DFT results

## TiMoN [P4/nmm]
r2SCAN results
lattice constant a: 3.059 angstrom
c lattice constant: 7.595 angstrom
density ρ: 7.374 g/cm3
average nearest-neighbour interatomic distance: 2.078 angstrom
shortest interatomic contact: 2.062 angstrom

## magnesium selenide [R3m], P substituting for Se (site 3 of 3), 1 of 12 replaced
r2SCAN results
lattice constant a: 4.193 angstrom
c lattice constant: 31.04 angstrom
average distance from the impurity site to the 4 nearest atoms: 2.558 angstrom
change in average atomic volume: -0.134 %